Computed values

anatase titanium dioxide, iron-for-titanium substitution (Fe_Ti), charge +1, spin 3/2, about D2d symmetry, nucleus: Ti with 6 O at 1.91 to 2.01 Å, 3.8 Å from the atom with the most spin, mean of 4 alike / r²SCAN on HSE06 geometries (remark: hardly checked against measurements for such a metal; a lower, rearranged state exists; in a test radical the isotropic part was over 25% off the all-electron value) / isotropic ⁴⁷Ti hyperfine coupling a: -0.52 MHz / axial ⁴⁷Ti hyperfine coupling b (A∥ = a + 2b): -0.14 MHz